Calculated properties

When Ni_6/TiN(111)-Ti (clean surface, Ti-terminated) (not reacted with the substrate) is calculated with PBEsol (remark: the same calculation in r2SCAN+rVV10 missed its lab check; the slab's magnetism may be an artefact), the energy of the heaped or upright form less the flat-lying form is 1.99 eV.
When Mo4 adsorbed on NH<sub>2</sub>-terminated α-cristobalite SiO<sub>2</sub>(101) with 4.9 groups per nm² (not reacted with the substrate) is calculated with rev-vdW-DF2 (remark: the same calculation in r2SCAN+rVV10 missed its lab check; may include a change of the surface itself; the surface is metastable, as it has a lower form), the energy of the heaped or upright form less the flat-lying form is -0.85 eV.